DFT results

When cyclo-CH2CH2CH2CH2CH2CH2/TiN(100) (N/Ti termination) is calculated with detailed balance with unit sticking on optB88-vdW//rev-vdW-DF2 (remark: the same calculation in rev-vdW-DF2 missed its lab check on binding energies), the log10 of the desorption rate constant in s⁻¹ (200 °C) is 9.1, the log10 of the desorption rate constant in s⁻¹ (300 °C) is 10.1 and the log10 of the desorption rate constant in s⁻¹ (400 °C) is 10.7. When NiCp(NO) adsorbed on Ni-terminated δ-Ni2Si(100) (axes b < a < c) is calculated with detailed balance with unit sticking on rev-vdW-DF2 (remark: this method missed its lab check on binding energies), the log10 of the desorption rate constant in s⁻¹ (200 °C) is -13.4, the log10 of the desorption rate constant in s⁻¹ (300 °C) is -8.0 and the log10 of the desorption rate constant in s⁻¹ (400 °C) is -4.2. We ran detailed balance with unit sticking on optB88-vdW//rev-vdW-DF2 on SiCl3OH on the Mo/Si-terminated (110) surface of tetragonal MoSi2 (remark: the same calculation in rev-vdW-DF2 missed its lab check on binding energies) and found that its log10 of the desorption rate constant in s⁻¹ (200 °C) is -1.1, its log10 of the desorption rate constant in s⁻¹ (300 °C) is 2.0 and its log10 of the desorption rate constant in s⁻¹ (400 °C) is 4.1. We ran detailed balance with unit sticking on RPBE//rev-vdW-DF2 on the Al/Ir-terminated IrAl(110) surface with adsorbed Al(N(CH3)2)2Cl (remark: the same calculation in rev-vdW-DF2 missed its lab check on binding energies) and found that its log10 of the desorption rate constant in s⁻¹ (200 °C) is 6.7, its log10 of the desorption rate constant in s⁻¹ (300 °C) is 9.0 and its log10 of the desorption rate constant in s⁻¹ (400 °C) is 10.6.